{"compound": "Ba8In3", "space_group": "No. 221", "method": "r²SCAN", "interband ε2 (0.5 eV)": 14, "interband ε2 (0.75 eV)": 11, "interband ε2 (1 eV)": 24, "interband ε2 (1.25 eV)": 24, "interband ε2 (1.5 eV)": 18, "interband ε2 (2 eV)": 6.7}
{"compound": "Sr3WN3", "space_group": "No. 176", "method": "r²SCAN", "interband ε2 (3 eV)": 4.0, "interband ε2 (5 eV)": 4.5}